Computed values

DFT-PBEsol run on CsCoBr₃ [Pm-3m] (remark: not the ground state) finished: near-Fermi-level density of states (DOS, window half-width ≈ 0.4 eV) = 0.931 states/eV per atom, spin polarisation near the Fermi level = -71.61 %, G_H = 15.22 GPa, VRH Young's modulus = 39.28 GPa, largest atomic spin magnetic moment = 2.107 μ_B, Poisson's ratio from the Hill-averaged bulk and shear moduli = 0.290
DFT-PBEsol run on RuNi₂Cu₃ [Pm], +2% biaxial strain in the (010) plane finished: volume per atom = 11.7 Å³/atom
EAM (force field) run on CoPd2Ni9 [P4/mmm] finished: volume per atom = 11.7 Å³/atom
rev-vdW-DF2 run on BaPdSn₂ [Cmcm] (remark: doubtful: it includes the strain energy of another functional's geometry) finished: formation energy per atom = -0.73 eV atom⁻¹
BEEF-vdW run on CaScMn2Ge2 [P-3m1], spins up-up-down finished: net magnetization = 0.38 μB per atom
DFT (LDA) run on MoNbS₄ [Pmma] (remark: doubtful: it includes the strain energy of another functional's geometry) finished: ΔE vs. Pmmn order = 1.318 meV per atom
N12 run on Zn₃Se₂Te [P31m] finished: volume per atom = 24.4 Å³/atom
HSE06+D3 run on NS₃F [Pc] finished: conduction-band effective mass = 1.31 m_e